Computed values

Q: What does r2SCAN+rVV10 give for hexagonal HgRb2P [P6_3/mmc]?
A: The magnetization M is 0.00 μB/atom.

Q: What does a photovoltaic cell's simulation (drift-diffusion, with HSE06's gap and AMSET on r2SCAN's bands) give for tetragonal Ga2ZnSiAs4 [I-42m] (light: sun, lifetime: 1, gap: HSE06, bands: semilocal)?
A: The PCE under solar illumination is 17.8 %, the open-circuit voltage under solar illumination is 0.94 V, the I_sc per watt of incident sunlight is 233 mA/W and the FF under sunlight is 81 %.

Q: What does r2SCAN+rVV10 give for Pr2Cd3Sb4 [P63mc]?
A: The volume per atom is 31.1 A^3/atom.

Q: What does DFT (r2SCAN) give for NbCu4 [I-4]?
A: The calculated band-gap energy is 0.00 eV.

Task: estimate the DFT (r2SCAN) result for orthorhombic UBi2O6 [Pca2_1].
Answer: volume per atom 15.3 A^3/atom

Task: estimate the DFT (r2SCAN) result for monoclinic Cu2Ba2Se3 [P2_1/m].
Answer: volume per atom 26.0 A^3/atom

Task: estimate the DFT (r2SCAN) result for trigonal RuBaI6 [P-31m].
Answer: calculated direct gap E_g^dir 0.39 eV

Task: estimate the DFT (r2SCAN) result for orthorhombic Sn2ZnAgTa2TiGe [Pmm2].
Answer: magnetization M 0.00 μB/atom

Task: estimate the DFT (PBEsol) result for Ba2CoCu2N2 [Cmce].
Answer: modulus of rigidity (G) 25 GPa and tensile modulus 67 GPa

Task: estimate the DFT (r2SCAN) result for CsAg(NO3)F [P-6m2].
Answer: volume per atom 17.7 A^3/atom

Task: estimate the r2SCAN+U result for monoclinic CrBF6 [P2_1/m].
Answer: volume per atom 13.5 A^3/atom

Q: What does DFT (r2SCAN) give for the cubic RuFe (110) surface [Pm-3m]?
A: The γ_surf is 2.60 J/m^2.

Q: What does DFT (r2SCAN) give for Zn2AuInO4 [R3m]?
A: The mass density is 7.96 g/cm^3 and the energy relative to competing phases is 14 meV atom⁻¹.

Task: estimate the r2SCAN+rVV10 result for monoclinic GeSb2Se6 [P2] (ISPIN = 1).
Answer: mass density 5.35 g/cm^3 and cohesive energy of the solid 3.09 eV per atom

Q: What does r2SCAN+rVV10 give for tetragonal WO7N2 [P-42_1m]?
A: The magnetization M is 0.00 μB/atom.

Task: estimate the DFT (r2SCAN) result for monoclinic AgGeF3 [P2_1/c].
Answer: mass density 4.80 g/cm^3, energy relative to competing phases 26 meV atom⁻¹ and cohesive energy of the solid 3.80 eV per atom

Q: What does r2SCAN+DMFT at 600 K with a fixed double counting, paramagnetic give for trigonal Ni3Fe2MgSb3 [P3m1]?
A: The paramagnetic DMFT band gap is 0.0 eV, the largest equal-time local moment ⟨m_z²⟩^(1/2) from dynamical mean-field theory (DMFT) is 2.85 μB and the DMFT long-time local moment along one axis in the paramagnetic state, maximum over sites is 2.68 μB.

Q: What does DFT (r2SCAN) give for rhombohedral TcLiO3 [R3c]?
A: The modulus of rigidity (G) is 98 GPa and the tensile modulus is 243 GPa.

Task: estimate the DFT (r2SCAN) result for tetragonal Zn2Na2O3 [P4_12_12].
Answer: calculated band-gap energy 1.80 eV

Task: estimate the DFT (r2SCAN) result for the orthorhombic MoLa2O6 (131) surface [Ccce].
Answer: ionisation energy 6.33 eV

Task: estimate the PET-MAD, harmonic, on a structure that the potential relaxed and DFT didn't result for tetragonal Sr5P2O2 [P4/nmm].
Answer: frequency of the softest zone-centre optic mode with a machine-learning interatomic potential (negative when imaginary) 38 1/cm, highest zone-centre mode wavenumber from an ML force field neglecting LO/TO splitting 435 1/cm, lowest vibrational wavenumber among modes that double the unit cell (machine-learned force field, negative when imaginary) -39 1/cm, largest imaginary phonon frequency from a machine-learning potential (given as negative, 0 if none) -39 1/cm and MLIP maximum phonon frequency 477 1/cm

Q: What does r2SCAN+rVV10 give for triclinic InCuBi2O6 [P-1]?
A: The mass density is 8.60 g/cm^3, the energy relative to competing phases is 68 meV atom⁻¹ and the cohesive energy of the solid is 4.17 eV per atom.

Task: estimate the DFT (r2SCAN) result for orthorhombic ZrGe7 [Cmcm].
Answer: DOS at E_F 0.181 per eV per atom

Q: What does DFT (r2SCAN) give for tetragonal WNaSi2 [P4/nmm]?
A: The volume per atom is 18.1 A^3/atom.

Q: What does spin-polarised G0W0 from HSE06 give for monoclinic Cu2Ge3O8 [C2/m]?
A: The onset of empty d states above E_C in HSE06-based G0W0 is 0.00 eV.

Task: estimate the r2SCAN+U result for monoclinic ordered Sr3Zr0.5Ti1.5TcO9 [P2_1/c].
Answer: calculated band-gap energy 1.29 eV

Q: What does DFT (r2SCAN) give for monoclinic YSr2PSe6 [P2_1]?
A: The magnetization M is 0.00 μB/atom.

Q: What does DFT (r2SCAN) give for hexagonal Fe5Mn [P6/mmm]?
A: The E_form is 0.31 eV per atom.

Task: estimate the r2SCAN+rVV10 result for Sc3MgPtP5 [P63mc].
Answer: volume per atom 18.3 A^3/atom

Task: estimate the DFT (PBEsol) result for orthorhombic GaAgAu2 [Pmma].
Answer: magnetization M 0.00 μB/atom

Task: estimate the r2SCAN+U result for trigonal Rh3GaFeCu3O9 [P3m1].
Answer: largest local moment 4.02 μB and energetic preference for ferromagnetism over the lowest-lying alternative ordering -13 meV per magnetic atom

Q: What does DFT-LDA give for tetragonal Pt4Ni3 [I4/mmm] (compare: mixture)?
A: The volume in the local-density approximation is 12.81 A^3/atom, the energy of formation ΔE_f (DFT-LDA) is -0.069 eV per atom and the maximum local magnetic moment (LDA) is 0.50 μB.